Computed values

In6Au3Ba2 in P-62m, Mössbauer hyperfine parameters of 197Au by r²SCAN -> quadrupole splitting (Au) -0.96 mm/s, field gradient Vzz (Au) -8.06 ×10²¹ V/m², field gradient's asymmetry (Au) 0.89